Simulation summary

r²SCAN+U+rVV10 predicts that KVBrCl4 (C2/m) has an effective mass of holes in the b direction of 2.4 m0, a m*h (3° off [10−1]) of 5.4 m0 and a m*h (15° off [101]) of 27 m0.
r2SCAN meta-GGA gives Ni2Ru4Pt3 (C2/m) a resistivity–mean free path product along the worst axis of 16.8 ×10⁻¹⁶ Ω m².
r²SCAN+rVV10 predicts that Cs2YP2S7 (C2) has an E_hull of 0.0 meV atom⁻¹, a cohesive energy per atom of 4.13 eV per atom and a density of 3.32 g cm⁻³.
r²SCAN shifted to the HSE06 gap predicts that YAgMgF6 (P4_2nm) has a real part of the refractive index at 589 nm with the electric field perpendicular to c of 1.48 and a RI at 589 nm (along c) of 1.51.
r2SCAN meta-GGA gives Mn2Ni (Pnma) a density of states at the Fermi level of 0.38 per eV per atom.
HSE06 hybrid DFT gives Ba4SiAs4 (P-43n) a theoretical electronic band gap of 1.60 eV.
r²SCAN+rVV10 gives MnAuTe2 (R-3m) a density of states at the Fermi level of 0.24 per eV per atom.
HSE06 hybrid DFT predicts that AgInTeS4 (Imma) has a theoretical electronic band gap of 1.22 eV.
r2SCAN meta-GGA gives La2Cu3In (Fmmm) a real part of the dielectric function at 633 nm of -8.5 and an optical dielectric constant (imaginary part, 633 nm) of 9.1.
r2SCAN meta-GGA gives MgNb2Ir3Sb3 (Cc) a shear modulus of 72.5 GPa, a Young's modulus of elasticity of 189 GPa, a Poisson's ratio (μ) of 0.31, a density of 10.6 g cm⁻³, a bulk modulus −V(∂P/∂V) of 163 GPa and an elastic anisotropy (universal index) of 0.05.
r²SCAN+U+rVV10 gives CoBr2·6H2O (C2/m) a n(Co 3d) per atom summed over filled states of 7.2, an occupied Co 3d band center relative to the valence band maximum of -2.30 eV, a n(O 2p) per atom summed over filled states of 5.0, an occupied O 2p band center relative to the valence band maximum of -4.77 eV, a n(H 1s) per atom summed over filled states of 0.4 and an occupied H 1s band center relative to the valence band maximum of -7.50 eV.
r²SCAN+rVV10 shifted to the HSE06 gap gives Na2CaCeBr8 (P2/m) a refractive index extrapolated to infinite wavelength of 1.90, an electronic part of the relative permittivity (εel) of 3.63, a n(589 nm) of 2.28, a long-wavelength Δn of 0.043, an optical birefringence at 589 nm of 0.333 and a threshold energy for direct absorption of 1 per micrometer of 1.91 eV.
r2SCAN meta-GGA gives Sc2ZrAl3 (Imma) a Zr magnetic moment of 0.09 Bohr magnetons.
r2SCAN meta-GGA predicts that CaInAl (P-6m2) has an In NQCC (absolute value) of 255 MHz, an In NQR frequency ν_NQR (highest line) of 42.6 MHz, a principal EFG component Vzz at the Al site of 1.95 ×10²¹ V/m², an Al quadrupolar asymmetry parameter ηQ of 0.00, an Al NQCC (absolute value) of 6.93 MHz and an Al NQR frequency ν_NQR (highest line) of 2.08 MHz.
r2SCAN meta-GGA gives Fe2Pt3Zn (P4/mmm) a formation enthalpy of -0.43 eV per atom.
r²SCAN+U predicts that EuCdPb (P6_3mc) has an average on-site plus induced spin moment μs per Eu of 7.01 Bohr magnetons.
r²SCAN+rVV10 predicts that C11H10Br2O3 (P21) has an average net Bader charge per C atom of 0.22 e, an average net Bader charge per H atom of 0.10 e, an average net Bader charge per O atom of -1.14 e and an average net Bader charge per Br atom of 0.01 e.
r2SCAN meta-GGA gives HfTaIr2 (P4/mmm) a density of states at the Fermi level of 0.68 per eV per atom.
r2SCAN meta-GGA predicts that CaIr2Al9 (P6/mmm) has an absorptive part of the interband relative permittivity at 0.5 eV of 6.9, an absorptive part of the interband relative permittivity at 0.75 eV of 12, an absorptive part of the interband relative permittivity at 1 eV of 18, an absorptive part of the interband relative permittivity at 1.25 eV of 17, an absorptive part of the interband relative permittivity at 1.5 eV of 19 and an absorptive part of the interband relative permittivity at 2 eV of 28.
r2SCAN meta-GGA gives filled skutterudite NdOs4As12 a mean Bader basin volume V_Bader of Nd of 19.4 Å^3, a mean Bader basin volume V_Bader of Os of 18.2 Å^3 and a mean Bader basin volume V_Bader of As of 18.5 Å^3.
r2SCAN meta-GGA predicts that Zr4Zn3Al (P4/mmm) has a reflectance (λ = 450 nm) of 54 %, a reflectance (λ = 550 nm) of 50 %, a reflectance (λ = 633 nm) of 53 % and a reflectance (λ = 650 nm) of 54 %.
r²SCAN+U predicts that Zn2NiF6 (C2/m) has a Pugh's ratio B/G of 3.69, a compressional wave velocity of 4.96 km s⁻¹, a transverse elastic wave velocity vt of 2.21 km s⁻¹, a mean sound velocity vm of 2.50 km s⁻¹, a θD of 325 K and a minimal lattice thermal conductivity (k_min) of 1.0 W/(m K).
r2SCAN meta-GGA predicts that AgAu4Sn (C2/m) has a n(Sn 5p) per atom summed over filled states of 2.9 and a centre of gravity of the occupied Sn 5p states with respect to the Fermi energy of -4.19 eV.
r2SCAN meta-GGA predicts that Zr5Si (Cmmm) has a n(Zr 4d) per atom summed over filled states of 3.1, a centre of gravity of the occupied Zr 4d states with respect to the Fermi energy of -1.46 eV, a n(Si 3p) per atom summed over filled states of 3.0 and a centre of gravity of the occupied Si 3p states with respect to the Fermi energy of -3.09 eV.
r2SCAN meta-GGA gives BaRhZn2Ga (P4/mmm) an optical absorption per unit volume of a small spherical particle in water between 400 and 700 nm of 11 μm²/μm³ and an optical absorption per unit volume of a small spherical particle in water between 700 and 1350 nm of 5.2 μm²/μm³.
r2SCAN meta-GGA gives La2PtZn4Ge3 (P-4m2) an optical absorption per unit volume of a small spherical particle in water between 400 and 700 nm of 12 μm²/μm³ and an optical absorption per unit volume of a small spherical particle in water between 700 and 1350 nm of 5.0 μm²/μm³.
r²SCAN+rVV10 gives RbUSeS (R3m) a first-neighbor distance r(U–S) of 2.84 Å, a first-neighbor distance r(U–Se) of 2.95 Å and a first-neighbor distance r(Rb–S) of 3.32 Å.
r²SCAN+rVV10 predicts that Pb4SnTeS4 (R3m) has a n(Te 5s) per atom summed over filled states of 1.7, an occupied Te 5s band center relative to the valence band maximum of -11.15 eV, a n(Te 5p) per atom summed over filled states of 4.4, an occupied Te 5p band center relative to the valence band maximum of -2.52 eV, a n(S 3p) per atom summed over filled states of 4.7 and an occupied S 3p band center relative to the valence band maximum of -3.00 eV.
r2SCAN meta-GGA gives CaAgGe2O6 (C2/c) a DOS effective mass md* of the conduction band of 15 m0, a conduction band effective density of states Nc at 300 K of 1.5e+21 cm⁻³, an energy difference from the first conduction band to the next with the same spin of 0.00 eV, a mh* of 13 m0, a mdh* of 9.7 m0 and a 300 K effective density of valence-band states NV of 7.6e+20 cm⁻³.
r2SCAN meta-GGA gives NaBaPt2Pb4 (Amm2) a real part of the dielectric function at 633 nm of 3.5 and an optical dielectric constant (imaginary part, 633 nm) of 16.
r²SCAN+rVV10 gives Ba5As3 (P6_3/mcm) a band gap pressure coefficient of 34.6 meV/GPa, a theoretical slope of Eg versus the natural logarithm of volume of -1.02 eV, a theoretical aV (lowest direct gap) of -1.04 eV, a d ln M/d ln V of 0.03 and a bulk modulus −V(∂P/∂V) of 29.5 GPa.
r2SCAN meta-GGA gives SrYGa (Pnma) an energy separation between the two highest valence bands of 0.14 eV.